DFT results

Task: estimate the r2SCAN+U fit to orders result for CrCl2 (R-3) (transition: Néel).
Answer: Curie-Weiss temperature by the fit to orders -326 K
Measurements on CrCl2 (Pnnm) find a Curie-Weiss temperature of -149 K (magnetic susceptibility).

Task: estimate the r2SCAN result for LaRh3CuSi (P-6m2).
Answer: volume 16.6 Å³/atom

Q: What does r2SCAN give for Li2FeAuAs2 (P-4m2)?
A: The formation energy is -0.35 eV/atom.

Task: estimate the r2SCAN result for BaHg2F6 (P-6).
Answer: density 8.48 g/cm³, energy above competing phases 43 meV/atom and cohesive energy 3.34 eV/atom